Computed values

Sr4GeBi (C2/c, No. 15) by DFT-r2SCAN → total magnetic moment per atom 0.05 Bohr magnetons per atom
MnZnLi2Cl6 (R3, No. 146) by r²SCAN+U → total magnetic moment per atom 0.00 Bohr magnetons per atom